Simulation summary

AgGaS₂(110)/AgAlS₂(110) stack, coincidence cell 2 by r2SCAN+rVV10 → work of separation 1.30 J m⁻², minimum interfacial distance 2.25 Å, interface dipole -0.0622 eV
NiSi₂(110)/TiO₂(100) [P4₂/mnm] stack by r2SCAN+rVV10 (remark: this method failed a lab check: work of separation) → work of separation 0.830 J m⁻²
BaMg₂P₂(0001)/BaMg₂As₂(0001) stack, coincidence cell 3 by r2SCAN+rVV10 → work of separation 1.73 J m⁻², minimum interfacial distance 2.61 Å, interface dipole -0.0652 eV
Re(0001)/CaMgC₂O₆(101̄1) stack by r2SCAN+rVV10 (remark: this method failed a lab check: work of separation) → work of separation 0.521 J m⁻²
PbI₂(0001) [4H polytype]/GaAs(110) stack, coincidence cell 2 by r2SCAN+rVV10 → work of separation 0.204 J m⁻², minimum interfacial distance 3.81 Å, interface dipole -0.146 eV
PdCoO₂(011̄2)/ScCl₃(0001) stack by r2SCAN+rVV10 (remark: this method failed a lab check: work of separation) → work of separation 0.362 J m⁻²
P63/mmc NbSe2(0001) on Pbcn CaNb2O6(100) by r2SCAN+rVV10 (remark: this method failed a lab check: work of separation) → work of separation 0.420 J m⁻²
P4/mmm MnPt(001) on I-4 ZnGa2Se4(100) by r2SCAN+rVV10 (remark: this method failed a lab check: work of separation) → work of separation 1.52 J m⁻²